compound & symmetry & case & theory & average outward displacement of the defect's nearest neighbors [Å] & largest displacement magnitude among host-lattice atoms [Å] \\
\hline
trigonal Ta$_{2}$ScSr$_{3}$O$_{9}$ & P$\bar{3}$m1 & neutral Sc$_\text{Sr}$ (site 2 of 2), 30-atom cell & DFT-r2SCAN & 0.012 & 0.084 \\
tetragonal CuCo$_{8}$ & I4/mmm & neutral Cu$_\text{Co}$ (next to 10 Co and 2 Cu), 27-atom cell & DFT-r2SCAN & 0.013 & 0.054 \\
Cs2ZrCl4Br2 & C2/m & neutral Cs vacancy, 36-atom cell & DFT-r2SCAN & 0.032 & 0.170 \\
triclinic Tl$_{2}$Se$_{2}$O$_{5}$ & P1 & neutral V$_\text{Tl}$ (5-fold site), 27-atom cell & DFT-HSE06 & 0.562 & 1.605 \\